Computed values

HSE06 trap levels in a Markov noise model with charge-sheet steps predicts that threefold-coordinated F in 2 nm HfO2 on 1.43 nm SiO2 with a −0.2 V dipole has a random telegraph noise as log₁₀(RTN/µV) of 1.99.